First-principles data

We ran MACE-MPA-0 (machine-learned potential) on Cd2MgZn3Se6 (space group P1) and found that its volume per atom is 26 Å³ per atom.
When tetragonal PtPd$_{2}$Ga (space group #123) is calculated with r²SCAN+SOC, the formation energy from the elements is -0.4 eV/atom.
When Ni10SnGe (space group C2/m) is calculated with r2SCAN meta-GGA, the volume per atom is 11 Å³ per atom.
When orthorhombic TaCuAl (space group #74) is calculated with MACE-MPA-0 (machine-learned potential), the formation energy from the elements is -0.3 eV/atom.